compound  symmetry  system  theory  remark  result
rock-salt niobium carbide  -  rhodium at the niobium position, on 1 of 27 sublattice sites  DFT-r2SCAN  -  unit-cell edge length a 4.479 angstrom; average bond length at the dopant site (6 nearest neighbors) 2.237 angstrom; volume change per atom -0.218 %
intermetallic TiRhPdCu  Pmmm  neutral palladium antisite on the titanium site, 32 atoms per supercell, pure elements as reference  r2SCAN+SOC  doubtful: it includes the strain energy of another functional's geometry  formation energy 2.32 eV
NbCoAs (niobium cobalt arsenide)  Pnma  (010)-oriented surface, 3.7 Å slab  PET-MAD-S 1.6 (machine-learned potential)  -  E$_{surf}$ 1.89 J m⁻²
intermetallic Y$_{2}$ZnGa$_{3}$  P3m1  neutral vacant gallium site (site 1 of 3), 24 atoms per supercell, pure elements as reference  DFT-PBEsol  doubtful: it relaxed to a cell whose proportions differ from the given one's by over 8%  formation energy 1.61 eV